We ran r2SCAN+rVV10 on the etch step (*N)2SiF2 + HF(g) + HF(g) → (*N)SiF3 + *NH + HF(g) (HF breaking the Si-N back bond, with a second HF as the proton's relay; once the site has reacted with 1 HF) on (10-10) face of beta-Si3N4 carrying 4.5 NH2 and 4.5 NH groups per square nanometer (1.32 nm² slab model) and found that its Si-F distance at the transition state (a bond that the reaction forms) is 2.17 Å, its F-H distance at the transition state (a bond that the reaction forms) is 1.05 Å, its N-H distance at the transition state (a bond that the reaction forms) is 1.04 Å, its F-H distance at the transition state (a bond that the reaction breaks, shorter of two) is 1.24 Å, its F-H distance at the transition state (a bond that the reaction breaks, longer of two) is 1.95 Å and its Si-N distance at the transition state (a bond that the reaction breaks) is 1.87 Å.